{"compound": "AlAsS4", "space_group": "P-42c", "method": "r2SCAN+rVV10", "magnitude of the As quadrupole coupling constant [MHz]": 4.35, "highest ν_NQR(As) [MHz]": 2.31, "S-site V_zz [×10²¹ V/m²]": 20.6, "sulfur electric field gradient (EFG) asymmetry parameter": 0.43, "magnitude of the S quadrupole coupling constant [MHz]": 34.5, "highest ν_NQR(S) [MHz]": 17.8}
{"compound": "TaTi2P2", "space_group": "P4/mbm", "method": "r²SCAN", "density of states at the Fermi level [per eV per atom]": 0.56}
{"compound": "SnPt3Sr3", "space_group": "Cmcm", "method": "r²SCAN", "volume [Å³/atom]": 25.9}
{"compound": "Ni6ScGe4", "space_group": "P-6m2", "method": "r²SCAN", "11 component of the elastic stiffness tensor in Voigt notation [GPa]": 236, "12 component of the elastic stiffness tensor in Voigt notation [GPa]": 140, "13 component of the elastic stiffness tensor in Voigt notation [GPa]": 132, "33 component of the elastic stiffness tensor in Voigt notation [GPa]": 240, "44 component of the elastic stiffness tensor in Voigt notation [GPa]": 68.9}
{"compound": "Sn3Cu2Ca2", "space_group": "C2/m", "method": "r²SCAN", "L* value": 80, "color coordinate a*": 2, "CIELAB yellow-blue coordinate b*": 1, "C*_ab": 3}
{"compound": "Sc4RhCu2Zn", "space_group": "R-3m", "method": "r²SCAN", "reflectivity at 450 nm [%]": 36, "reflectivity at 550 nm [%]": 42, "reflectivity at 633 nm [%]": 46, "reflectivity at 650 nm [%]": 47}
{"compound": "Sr3MgGe2O8", "space_group": "C2/c", "method": "r²SCAN", "Ge 4s orbital occupancy per atom": 0.5, "DOS-weighted average of E − E_VBM over occupied Ge 4s states [eV]": -6.25, "Ge 4p orbital occupancy per atom": 1.0, "DOS-weighted average of E − E_VBM over occupied Ge 4p states [eV]": -3.31, "O 2p orbital occupancy per atom": 5.2, "DOS-weighted average of E − E_VBM over occupied O 2p states [eV]": -1.60}
{"compound": "Ag2Mg5", "space_group": "C2/c", "method": "r²SCAN", "mean atoms-in-molecules (AIM) basin volume for Mg [Å^3]": 9.0, "mean atoms-in-molecules (AIM) basin volume for Ag [Å^3]": 47.2}